Computed values

Within optB88-vdW//rev-vdW-DF2, the reaction Mo((CH3)3CN)2(N(CH3)2)2(g) + 6 O2(g) → Mo(s) + 12 CO(g) + 15 H2(g) + 2 N2(g) (remark: this method missed its lab check, putting depositions too far uphill) is found to have an electronic energy change of the reaction, ΔE of -4.07 eV, a ΔG at 200 °C with each gas at 1 bar of -22.05 eV, a ΔG at 300 °C with each gas at 1 bar of -25.05 eV and a ΔG at 400 °C with each gas at 1 bar of -28.07 eV.

Within optB88-vdW//rev-vdW-DF2, Al(C2H5)F2 adsorbed on Al/Ni-terminated NiAl(110) (remark: the same calculation in rev-vdW-DF2 missed its lab check on binding energies) is found to have a Gibbs adsorption energy within the harmonic approximation at 200 °C and 10 Pa of -0.52 eV, a Gibbs adsorption energy within the harmonic approximation at 300 °C and 10 Pa of -0.24 eV and a Gibbs adsorption energy within the harmonic approximation at 400 °C and 10 Pa of 0.03 eV.

Within PBEsol (partly with r2SCAN force constants) + T-matrix and Boltzmann transport, a F-on-As substitution in zinc-blende boron arsenide (charge -1, 1 unpaired electron, F relaxed off the site, no free-carrier scattering, 1e20 defects/cm³) (remark: the same calculation in r2SCAN missed its lab check on dopants that give free carriers; leaves out scattering by the defect's spin or reorientation) is found to have a drop in κ$_{lat}$ at T = 300 K of 93 % and an excess thermal resistivity at 300 K of 9.8 m K/kW.

an isolated pair of neutral C and Mn atoms (lowest electronic state found, relative to the separate atoms) was studied in scalar-relativistic LDA (remark: not checked against measurements), where its energy relative to the separated atoms at R = 0.35 Å equals 877.3 eV, its energy relative to the separated atoms at R = 0.4 Å equals 628.0 eV, its energy relative to the separated atoms at R = 0.45 Å equals 459.0 eV, its energy relative to the separated atoms at R = 0.5 Å equals 336.1 eV, its energy relative to the separated atoms at R = 0.6 Å equals 178.0 eV and its energy relative to the separated atoms at R = 0.7 Å equals 94.73 eV.

An O atom (bonded to 1 In and 3 Ga; 2.71 Å from the defect) at an O vacancy (charge +2; the missing O was bonded to 3 Ga; nearest metals Ga at 2.0 Å, Ga at 2.1 Å, Ga at 2.5 Å, In at 3.0 Å and Ga at 3.3 Å) in amorphous indium gallium oxide with an atomic In:Ga ratio of 1:5 was studied in DFT-r2SCAN (remark: such values missed their lab check; a learned potential made the glass), where its C_Q(¹⁷O) equals -1.57 MHz and its quadrupolar asymmetry parameter η$_Q$ equals 0.43.

Within LAK on r2SCAN geometries, a Zn atom (bonded to 4 O; 3.68 Å from the defect) at an O vacancy holding one H (charge +1; as H on metal; the missing O was bonded to 1 In and 2 Zn; nearest metals Zn at 1.8 Å, In at 2.0 Å, Zn at 3.0 Å, Zn at 3.1 Å and Ga at 3.1 Å) in amorphous In-Ga-Zn-O (In:Ga:Zn = 1:1:4) (remark: such values missed their lab check; a learned potential made the glass) is found to have a ⁶⁷Zn NMR quadrupolar coupling parameter C_Q of 25.9 MHz.

an isolated slab with 3 metal-atom layers built from bulk P21/c ZrO$_2$ in the (111) orientation (with 4 × (O replaced by 2 F) on each face per 49 Å² cell) was studied in HSE06 on r2SCAN+rVV10 geometries (remark: not checked against measurements; the k-mesh can miss a band edge), where its ionisation potential averaged over the two faces equals 10.63 eV, its average electron affinity (EA) of the top and bottom surfaces equals 4.98 eV and its calculated energy gap (counting any surface states) equals 5.65 eV.

Within PBEsol ΔSCF on r2SCAN+rVV10 geometries, an N atom (bonded to 2 Si and 2 Ni of the surface) of reacted NF3 (split into N (on Ni and Si) and 3 × F (on Si)) on bare NiSi(010), in the setting Pnma, whose b is the shortest axis (coverage 0.89 per nm²) (remark: its lab check passed, but had no case like this; the thin slab distorts; the surface is metastable, as it has a lower form; other products may be lower) is found to have a N 1s BE (vs. E$_F$, one-point calibration to experiment) of 397.08 eV.

Within scalar-relativistic CCSD(T), the Al–As pair (neutral atoms, isolated) (lowest electronic state found, head-on collision, by centre-of-mass energy) (remark: not checked against measurements) is found to have a closest-approach distance at 1 eV of 1.761 Å, a closest-approach distance at 3 eV of 1.657 Å, a closest-approach distance at 10 eV of 1.459 Å, a closest-approach distance at 30 eV of 1.206 Å, a closest-approach distance at 100 eV of 0.913 Å and a closest-approach distance at 300 eV of 0.693 Å.

Within scalar-relativistic MP2, the As–Os pair (neutral atoms, isolated) (lowest electronic state found, head-on collision, by centre-of-mass energy) (remark: not checked against measurements) is found to have a closest-approach distance at 1000 eV of 0.673 Å.

Within scalar-relativistic r2SCAN, an isolated pair of neutral S and Ba atoms (lowest electronic state found, relative to the separate atoms) (remark: not checked against measurements) is found to have an energy relative to the separated atoms at R = 2 Å of -1.748 eV and an energy relative to the separated atoms at R = 2.2 Å of -4.075 eV.

Co(MeCp)2 adsorbed on α-cristobalite SiO2(101) with 4.9 single silanols per nm² (coverage 0.61 per nm², intact) was studied in r2SCAN+rVV10 (remark: this method missed its lab check), where its adsorption energy E$_{ads}$ (negative = exothermic) equals -0.79 eV.

Within scalar-relativistic r2SCAN, an isolated pair of neutral Y and Ba atoms (lowest electronic state found, positive if the Ba end is positive) is found to have a dipole moment at a separation of 0.8 Å of 0.80 D, a dipole moment at a separation of 0.9 Å of 2.58 D, a dipole moment at a separation of 1 Å of 3.21 D, a dipole moment at a separation of 1.1 Å of 3.21 D, a dipole moment at a separation of 1.2 Å of 1.87 D and a dipole moment at a separation of 1.3 Å of 0.72 D.

Within CCSD(T)//ωB97X-D3(BJ), the gas-phase ion-pair formation e⁻ + PbS2 → PbS⁺ + S⁻ + e⁻ (remark: not checked against measurements) is found to have a thermochemical threshold E$_{th}$(0 K) of 8.54 eV.

Within r2SCAN + T-matrix and Boltzmann transport, a P-on-Ga substitution in corundum-type gallium oxide (neutral, 1e20 defects/cm³, averaged over directions) (remark: this method missed its lab check) is found to have a drop in κ$_{lat}$ at T = 300 K of 13 % and an excess thermal resistivity at 300 K of 9.1 m K/kW.

monolayer MoS2 on a polar monolayer of α-In2Se3-type Al2Se3 (2×2 on √3×√3 cells, rotated by 30°, the polar layer strained to fit, the polar layer's dipole towards MoS2, which lies on its fourfold side) was studied in rev-vdW-DF2 (remark: not checked against measurements), where its energy per unit area required to separate the layers equals 16.48 meV/Å^2, its van der Waals gap (distance between facing atomic planes) equals 3.400 Å and its vacuum-to-vacuum electrostatic potential step (top minus bottom) equals 1.657 V.

Ni$_3$Mg$_2$Si Laves phase (r2SCAN structure) was studied in LAK, where its ⟨v$_F$⟩ equals 4.82 ×10⁵ m/s.

Within rev-vdW-DF2 on r2SCAN+rVV10 geometries, the reaction Si-O + NH3 → Si-NH2 + H-O of one molecule with one Si-O bond in organosilicate glass (SiCOH) with CH2 as a quarter of its bridges (modelled as Si32C16O48H32) (at one 1.62 Å bond picked for a low transition state, with the attacked Si bonded to 4 O, and the leaving O to 2 Si at an angle of 135° to the bond) (remark: barely checked against measurements; the glass is a bond-switching model; probably about 0.2 eV too low, to judge by coupled cluster on molecules) is found to have a transition-state energy relative to the gas-phase molecule and pristine glass of 1.11 eV and an E$_{TS}$ − E(lowest state of the molecule beside the bond) of 1.26 eV.

Within r2SCAN-D4//ωB97X-D3(BJ), the gas-phase dissociative electron attachment e⁻ + SnMeF → SnF⁻ + CH3 (remark: not checked against measurements) is found to have a thermochemical threshold E$_{th}$(0 K) of 1.01 eV.

Within PBEsol on r2SCAN geometries, Rh on Zr's site in amorphous Ni50Zr50 (mean over sites) (remark: not checked against measurements; a learned potential made the glass; only 1 site gave a value; sites were chosen for an easy hop of the host's atom) is found to have an E$_b$(solute–V_Zr), neighbouring pair, positive for attraction of -0.26 eV and a migration energy for exchange with a neighbouring Zr vacancy of 0.74 eV.

TiO$_2$ (rutile) ((110) film strained 25% of the way to the lattice of RhO2, space group Ima2, the ideal rutile cell's axes a ≤ b) was studied in DFT-PBEsol (remark: not checked against measurements; its symmetry isn't settled), where its unit-cell edge length a equals 4.571 Å, its b equals 4.571 Å, its lattice parameter c equals 2.974 Å, its V$_f$.u. equals 31.07 Å^3 and its max. cell-angle deviation from 90° equals 0.2 °.

the gas-phase dissociative electron attachment e⁻ + Zr(NEtMe) → Zr⁻ + NEtMe was studied in r2SCAN-D4//ωB97X-D3(BJ) (remark: not checked against measurements; a ground state's spin is unsure; an atom's spin-orbit lowering may be too small), where its thermochemical threshold E$_{th}$(0 K) equals 2.71 eV.

gaseous TaCl (name: tantalum monochloride) was studied in r2SCAN-D4//ωB97X-D3(BJ) (remark: not checked against measurements; a ground state's spin is unsure), where its E(neutral) − E(anion) with both at the neutral equilibrium geometry equals 1.22 eV and its adiabatic electron affinity equals 1.26 eV.

the aqueous cleavage of the Zr-N bond of ZrF3-NHZr(OH)3 (a cluster model of the oxidised surface of a nitride of Zr) by OH⁻ (3 further explicit waters, etchant at 1 mol/L, hydrolysis) was studied in ωB97M-V/SMD//B3LYP-D4 (remark: this method missed its lab check; includes the metal's uptake of water; the metal may hold too few waters; forms with a further bridge, which can be much lower, were left out), where its ΔG$_{RC}$ relative to isolated reactants (T = 25 °C) equals -192.1 kJ mol⁻¹, its free energy change from the separate reactants to the Zr-N bond-breaking transition state at 25 °C equals -147.9 kJ mol⁻¹ and its Gibbs free energy of the product complex relative to the separated reactants at 25 °C equals -249.5 kJ mol⁻¹.